Compound; System; Functional; Remark; Result
single As vacancy near where Al2O3 meets the Ga-terminated (001) face of GaAs; IF 1, upper cation-terminated (001) GaAs face against Al2O3, depth 4.7 Å in GaAs, NN: 4 Ga; HSE06; "one site in one model; the defect moves or rebonds away from this site; this method missed its lab check"; isotropic 69Ga hyperfine splitting constant of the atom bearing the most spin density, in the -2 charge state -134.6 MHz
an N vacancy with added 2 F near the interface of SiO2 on the polar faces of GaN; 1.3 Å into the GaN from interface 1, the Ga face, (0001), of GaN against SiO2; HSE06; "one site in one model; this method missed its lab check"; isotropic 69Ga hyperfine splitting constant of the atom bearing the most spin density, in the 0 charge state 4279.7 MHz
F-decorated V_O near the interface between Al2O3 and In0.5Ga0.5As(110); interface 1: top In0.5Ga0.5As(110) face/a-Al2O3, site 0.3 Å into the Al2O3; HSE06; "one site in one model; this method missed its lab check"; isotropic 69Ga hyperfine splitting constant of the atom bearing the most spin density, in the 0 charge state 1070.4 MHz
near-interface O vacancy complexed with 2 H atoms at a-Al2O3/β-Ga2O3(-201); at a depth of 0.7 Å in amorphous Al2O3 from interface 2; HSE06; "one site in one model; the passivant doesn't stay bonded at the defect; its depth differs with its charge; this method missed its lab check"; isotropic 69Ga hyperfine splitting constant of the atom bearing the most spin density, in the +3 charge state 1293.4 MHz